Calculated properties

formula & space group & system & functional & remark & isotropic hyperfine parameter a for ²⁷Al [MHz] & b(²⁷Al) = (A$_∥$ − A$_{iso}$)/2 [MHz] \\
\hline
α-Al2O3 & R-3c & Ca on Al's site next to N on O's site, charge -1, spin 1/2, about C1 symmetry, nucleus: Al with 5 O at 1.88 to 1.97 Å and 1 N at 1.96 Å, 1.96 Å from the atom with the most spin & r2SCAN on HSE06 geometries & the isotropic part lacks core polarization & -22.4 & 0.91 \\
2H-AlN & - & Ti$_{\mathrm{Al}}$ defect, charge 0, spin 1/2, about Cs symmetry, nucleus: Al with 4 N at 1.88 to 1.90 Å, 3.03 Å from the atom with the most spin, mean of 2 alike & r2SCAN on HSE06 geometries & the isotropic part lacks core polarization & 18.4 & 0.75 \\
c-Si & - & Al$_{\mathrm{Si}}$-Se$_{\mathrm{Si}}$, charge 0, spin 1/2, about C3v symmetry, nucleus: Al with 3 Si at 2.41 Å and 1 Se at 2.55 Å, part of the defect, 4.04 Å from the atom with the most spin & r2SCAN on HSE06 geometries & probably depends on the cell's size; the isotropic part lacks core polarization & 5.33 & 1.96 \\
3C-SiC & - & Al$_{\mathrm{Si}}$-Vac$_{\mathrm{C}}$, 3C polytype, charge 0, spin 1/2, about Cs symmetry, nucleus: Al with 3 C at 1.96 to 1.97 Å, part of the defect, 3.1 Å from the atom with the most spin & PBEsol on HSE06 geometries & another electronic state than HSE06's; the isotropic part lacks core polarization & -0.64 & -0.24 \\